When Ta7Zr in P4/mmm is calculated with MACE-MPA-0 (machine-learned potential), the energy of formation is 0.1 eV/atom.

When AlGaP2Te4Se4 in P1 (+1% uniaxial strain along [100], other dimensions held) is calculated with MACE-MPA-0 (machine-learned potential), the energy relative to the unstrained cell is 0.368 meV/atom and the uniaxial stress, positive in tension is 0.370 GPa.

When TiMoRuCo3 in R3m is calculated with MACE-MPA-0 (machine-learned potential), the energy of formation is -0.1 eV/atom.

When GaCuBeSe3 in Cc (ε_biax = +0.5% in the (001) plane) is calculated with TASK, the theoretical band gap is 1.8 eV.

We ran PBEsol+SOC on Co4AgIr in P4/mmm and found that its density of states within about 0.2 eV of the Fermi level is 1.271 states/eV per atom, its largest spin moment on one atom is 1.741 μB and its largest orbital moment on one atom, in size is 0.089 μB.

We ran DFT (r2SCAN) on SnTe2 in Pa-3 (ε_biax = -3% in the (111) plane) and found that its energy relative to the unstrained cell is 3.892 meV/atom and its mean in-plane stress, positive in tension is -0.577 GPa.

We ran PBE0@PBE on a 2D slab of Ga3In3Se4Te2 (remark: doubtful) and found that its electron affinity is 3.6 eV.

We ran r2SCAN+D3(BJ) on BiGaCdTe in R3m and found that its density of states within about 0.2 eV of the Fermi level is 0.029 states/eV per atom.

We ran r2SCAN-L on PtIrW2 in Pmmm and found that its volume is 15 Å³/atom.

When C8H7NO2 in P2_1 is calculated with rVV10 (remark: doubtful), the hole mass (harmonic mean over directions) is 2.261 m_e.

When Cd5HgS3Te3 in Cm is calculated with Stillinger-Weber (force field), the lowest optical phonon at the zone centre (negative if imaginary) is 49.94 cm⁻¹.

We ran optPBE-vdW on TiGeO4 in Cm and found that its volume is 12 Å³/atom.